First-principles data

crystal & space group & system & functional & remark & result \\
\hline
rubidium hydrosulfide & R3m, no. 160 & (112̄0) facet, slab thickness = 15.5 Å & optB86b-vdW & - & computed direct gap Eg,dir 2.744 eV \\
SrGeOSe₂ & P2₁2₁2₁, no. 19 & - & HSE06 hybrid DFT & - & ΔEf -1.57 eV per atom \\
Ni2AuSn4 & R-3m & (11-20) surface, 6.3 Å film & HSE06 hybrid DFT & - & average DOS within approximately ±0.2 eV of the Fermi level 0.444 states/eV per atom \\
NbMoS3Se & P1 & I substituting for Se, 1 in 6 & MS-PBEl & - & average DOS within approximately ±0.4 eV of the Fermi level 0.462 states/eV per atom \\
AlNiSc & P31m, no. 157 & - & TM & - & average DOS within approximately ±0.4 eV of the Fermi level 0.707 states/eV per atom \\
Pd₃CaSr₂Sb₄ & P4̄m2, no. 115 & neutral Sb vacancy (site 3 of 3), 30-atom simulation cell, with respect to the elemental phases & r2SCAN+SOC & doubtful: it includes the strain energy of another functional's geometry & energy of formation 1.97 eV \\
Zn₃NiY & P2₁/m, no. 11 & (010) facet, slab thickness = 8.0 Å & HSE06 hybrid DFT & - & vacuum work function 3.67 eV \\
Ga₂Zn₃Ge₃N₈ & Cmm2, no. 35 & In on the Ga site (site 1 of 2), 1 of 4 replaced & r2SCAN meta-GGA & - & substitutional energy 1.61 eV \\
VCo2Si3 & R3m & - & optB86b-vdW & - & average DOS within approximately ±0.2 eV of the Fermi level 0.473 states/eV per atom \\
CoLaGe₂Si & Fmm2, no. 42 & - & r2SCAN meta-GGA & - & bulk elastic modulus 108 GPa \\
Ag3ClF5 & Imm2 & - & r2SCAN+D3(BJ) & - & average nearest-neighbor distance around Cl (CN = 2) 2.360 angstrom \\
CaHOF & Pmn21 & (100) surface, 5.3 Å film & r2SCAN+rVV10 & - & conduction band minimum below the vacuum level 1.09 eV \\
Pd3NiGa4 & R3 & - & DFT-LDA & - & average DOS within approximately ±0.4 eV of the Fermi level 0.322 states/eV per atom \\
VTi₄C₂N₃ & R3m, no. 160 & Sn on the Ti site (site 1 of 4), 1 of 16 replaced & r2SCAN+SOC & - & average DOS within approximately ±0.4 eV of the Fermi level 0.382 states/eV per atom \\
D024 Pt₃Ti & P6₃/mmc, no. 194 & (0001) facet, slab thickness = 11.2 Å & vdW-DF3-opt1 & - & average DOS within approximately ±0.2 eV of the Fermi level 0.588 states/eV per atom \\
Fe2PdNi6 & C2/m & - & EAM (force field) & - & Hill-averaged shear modulus GH 60.29 GPa; E_VRH 160.1 GPa; Poisson's ratio νH in the Hill approximation 0.328; polycrystalline P-wave velocity 5.086 km/s; isotropic aggregate VS 2.573 km/s; elastic Debye temperature θD 379.9 K \\
MoNb₂Te₆ & C2/m, no. 12 & - & rev-vdW-DF2 & doubtful & average DOS within approximately ±0.2 eV of the Fermi level 0.359 states/eV per atom \\
CuAg₄Li & Amm2, no. 38 & - & DFT (PBEsol) & - & ΔEf -0.01 eV per atom \\
ordered Cs₂S₀.₅Te₀.₅ & R3̄m, no. 166 & - & r2SCAN meta-GGA & - & bulk elastic modulus 13 GPa \\
CoNiCuAl & F-43m & Ga substituting for Al, 1 in 8 & TM & - & average DOS within approximately ±0.4 eV of the Fermi level 0.900 states/eV per atom \\
Zn₄Cu₃Au & P4/mmm, no. 123 & Sn on the Zn site, 1 of 16 replaced & HSE06 hybrid DFT & doubtful: it relaxed to a cell whose proportions differ from the given one's by over 8% & average DOS within approximately ±0.4 eV of the Fermi level 0.204 states/eV per atom \\
ordered Hf₀.₅Zr₁.₅TaWSi₂ & Pm, no. 6 & - & r2SCAN meta-GGA & - & average nearest-neighbor distance around Hf (CN = 4) 2.767 angstrom; average nearest-neighbor distance around Zr (CN = 4) 2.761 angstrom \\
Pd₉Y₂Te & P4/mmm, no. 123 & - & r2SCAN meta-GGA & - & lattice parameter a 4.082 angstrom; lattice constant c 12.23 angstrom \\
Mn₂V₆Ti & C2/m, no. 12 & (100) facet, slab thickness = 4.4 Å & DFT (PBEsol) & doubtful & average DOS within approximately ±0.2 eV of the Fermi level 1.150 states/eV per atom; spin polarization around the Fermi energy 6.22 %; highest spin magnetic moment among all atomic sites 2.849 μB \\